Simulation summary

crystal & symmetry & theory & magnetic moment [μB/atom] \\
\hline
CoPtAgAl3 & P4mm & PBEsol & 0.10 \\